Task: estimate the r2SCAN+rVV10 result for a free-standing (011) film of 8 cation layers cut from monoclinic (P21/c) HfO2 (with 5 H2O taken up on each face per 37 Å² cell) (remark: not checked against measurements).
Answer: surface stress fxx (x along the 5.09 Å cell edge, tensile > 0) -0.52 N/m, surface stress in the in-plane direction orthogonal to the 5.09 Å edge of the surface cell (positive values tensile) 0.08 N/m and magnitude of the surface stress fxy (x along the 5.09 Å cell edge) 0.10 N/m

Task: estimate the DFT-r2SCAN result for an oxygen divacancy in HfZrO₄ (HZO) (Pc) (on the O site with 2 Hf + 1 Zr neighbours at a mean 2.11 Å and the O site with 2 Hf + 2 Zr neighbours at a mean 2.19 Å, net spin 1 μB at charge -1 and 0 μB at charge -2, metastable configuration at charge -1) (remark: one charge is never the lowest (negative U); such values missed their lab check).
Answer: relaxation energy in charge state -1, from the equilibrium geometry of charge state -2 0.69 eV, S (q = -1, from the q = -2 geometry) 25, accepting-mode phonon energy ħΩ for charge state -1, along the -1/-2 configuration coordinate 19 meV, relaxation energy in charge state -2, from the equilibrium geometry of charge state -1 0.64 eV, S (q = -2, from the q = -1 geometry) 23 and accepting-mode phonon energy ħΩ for charge state -2, along the -1/-2 configuration coordinate 18 meV

Task: estimate the optB88-vdW//rev-vdW-DF2 result for Si-terminated Mo₃Si(110) with 6.7 I per nm² preadsorbed plus a further adsorbed I atom (simulation cell of 1.35 nm² in the surface plane) (remark: the same calculation in rev-vdW-DF2 missed its lab check on clean surfaces).
Answer: adsorbate binding energy (negative = attractive) -1.54 eV and coverage-induced change in adsorption energy from the clean surface (positive if weaker) 1.01 eV

Q: What does HISS give for substitutional N on the O site in A-lanthanum(III) oxide (M_tot = 0 μ_B at q = +1, M_tot = 1 μ_B at q = 0, metastable state at q = +1) (remark: one charge is never the lowest (negative U); a lower electronic state was found; such values missed their lab check)?
A: The relaxation energy in charge state +1, from the equilibrium geometry of charge state 0 is 0.82 eV, the S (q = +1, from the q = 0 geometry) is 27, the accepting-mode phonon energy ħΩ for charge state +1, along the +1/0 configuration coordinate is 23 meV, the relaxation energy in charge state 0, from the equilibrium geometry of charge state +1 is 0.91 eV, the S (q = 0, from the q = +1 geometry) is 30 and the accepting-mode phonon energy ħΩ for charge state 0, along the +1/0 configuration coordinate is 24 meV.

Q: What does DFT-r2SCAN give for substitutional O on the P site at the P core of a Lomer dislocation in GaP (gallium(III) phosphide) (F4̄3m) (Burgers vector 1/2⟨110⟩, line along ⟨110⟩, glide plane (001), core structure: 5/7 ring, one defect per 15.4 Å of line) (remark: this method missed its lab check in Si; includes the potential of a charged line, which depends on the cell; the crystal between the cell's cores is strongly sheared)?
A: The defect–dislocation interaction energy at EF = Eg/2 above the VBM, attraction counted as positive, charge -1 at the core and +1 in bulk is 1.78 eV, the dislocation binding energy of the defect with charge +1, positive if attractive is 1.44 eV and the dislocation binding energy of the defect with charge -1, positive if attractive is 2.18 eV.

Task: estimate the rev-vdW-DF2//r2SCAN+rVV10 result for the etch step (*NH)2(*O)Si(OH) + HF(g) → (*NH)2(*O)SiF + H2O(g) (HF replacing OH) on amorphous Si₂N₂O terminated with 1.7 NH₂, 3.4 OH and 3.4 NH groups per nm² (Si site with initial bond lengths Si-O 1.62, 1.66 Å and Si-N 1.70, 1.73 Å, breaking the 1.62 Å bond, 1.18 nm² cell) (remark: not checked against measurements; one patch of a glass that a learned potential made; one site of one small amorphous model; the surface is metastable, as it has a lower form).
Answer: initial-state adsorption energy Ead (negative for binding) -0.82 eV

Task: estimate the HSE06 on r2SCAN+rVV10 geometries result for the 16-formula-unit cell of α-PbO₂-phase TiO₂ containing 1 Er and 1 Ta in place of Ti atoms (lowest-energy config. found, stress σ = 0, s.g. P1) (remark: not checked against measurements; the α-PbO2-type cell's phonons weren't tested; 4f levels left out).
Answer: theoretical bandgap 4.35 eV

Task: estimate the PW6B95-D3(BJ)//ωB97X-D3(BJ) result for the reactant complex of the gas-phase ligand exchange Mo(CH2CHCH2)Cp(CO)2 + Al(CH3)2Cl → MoCpCl(CO)2 + Al(CH2CHCH2)(CH3)2 (singlet) (remark: not checked against measurements).
Answer: enthalpy relative to the separated reactants at 298 K -68.5 kJ/mol

Task: estimate the HSE06 on r2SCAN geometries result for heavily doped AlAs (F-43m) with 3.12% substitution of Al by Be ([Be] = 6.8×10²⁰ cm⁻³) (periodic dopants in charge state q = 0, undoped lattice parameters from r2SCAN, w/o SOC) (remark: not checked against measurements).
Answer: εv − εF for the undoped host with a jellium background at matched hole concentration 0.153 eV

Q: What does DFT-HSE06 give for interstitial carbon close to the interface of SiO₂ with the (112̄0) face of 4H-SiC (in a-SiO₂, 4.6 Å from interface 2, bonded to 1 O + 1 Si for q = +2 and 1 O + 2 Si for q = -2) (remark: one site in one model)?
A: The net spin polarization N↑ − N↓ in charge state +1 is 1 μ_B, the length of the shortest bond formed by the C atom, with O, charge state +1 is 1.166 angstrom, the IAO partial charge on C (charge state +1) is -0.04 e and the Hirshfeld spin population of the most spin-polarized atom, O, charge state +1 is 0.40 μ_B.

Q: What does rev-vdW-DF2//r2SCAN+rVV10 give for the reaction O-GaCl2* + Sb(SiMe3)3 → O-GaCl(Sb(SiMe3)2)* + SiMe3Cl (ligand swap with a co-reactant; following O-H* + GaCl3 → O-GaCl2* + HCl; the grafted Ga is bonded to one O and one OH of the surface) on α-cristobalite SiO₂(101) terminated by 4.9 non-geminal single silanol groups per nm² (1.63 nm² slab cell) (remark: not checked against measurements)?
A: The pre-reaction adsorption energy, negative when bound is -1.37 eV, the reaction energy from separated reactants to separated products is -0.65 eV, the energy of the separated products relative to the separated reactants, at the best site found is -1.02 eV, the reaction energy from separated reactants to adsorbed products, before desorption is -1.24 eV and the E_des (product) is 0.59 eV.

Task: estimate the DFT-r2SCAN result for tantalum at the coincidence-lattice interface of molybdenum (110) with the (0001) face of β-phase Si₃N₄ (area per solute 1.05 nm², supercell with 15:2 surface cells, rotation angle 19.5°, in-plane strains in Si₃N₄ of 3.6% and 1.5%) (remark: this method missed its lab check; an idealized interface, with no sites tried inside the Si3N4; the fracture surfaces are metastable; the parted face has a broken bond, near which the guest sits; includes a transfer of charge that parted faces wouldn't have).
Answer: Rice-Wang change in cleavage work per impurity atom (negative when embrittling), impurity left on the Si₃N₄ side of the cleaved interface -0.55 eV and segregation-induced change in W_sep per unit area (solute staying on the Si₃N₄ fracture surface) -0.08 J/m2